{"compound": "C₅H₅NO₅S", "space_group": "No. 19", "method": "r2SCAN+rVV10", "S NQCC (absolute value) [MHz]": 10.9, "highest S NQR frequency [MHz]": 5.89}
{"compound": "Al₃Cu₃Zr₂Sc", "space_group": "No. 38", "method": "r2SCAN meta-GGA", "remark": "metallic, and in good metals electrons carry most of the heat", "Pugh's ductility index (B/G)": 1.76, "longitudinal speed of sound [km s⁻¹]": 6.22, "S-wave velocity V_S [km s⁻¹]": 3.54, "average speed of sound [km s⁻¹]": 3.93, "Debye temp. [K]": 460, "minimum lattice thermal conductivity [W m-1 K-1]": 1.1}
{"compound": "BaSrBr4", "space_group": "R-3m", "method": "r2SCAN+rVV10", "electric field gradient (EFG) V_zz at barium nuclei [×10²¹ V/m²]": -0.24, "Ba-site field-gradient asymmetry parameter": 0.00, "Ba NQCC (absolute value) [MHz]": 1.36, "highest Ba NQR frequency [MHz]": 0.680, "electric field gradient (EFG) V_zz at strontium nuclei [×10²¹ V/m²]": -0.34, "Sr-site field-gradient asymmetry parameter": 0.00}
{"compound": "RhSr₃TlO₆", "space_group": "No. 167", "method": "r2SCAN meta-GGA", "electron occupation of the 2p subshell per oxygen atom": 5.1, "occupied O 2p band center relative to the valence band maximum [eV]": -3.11}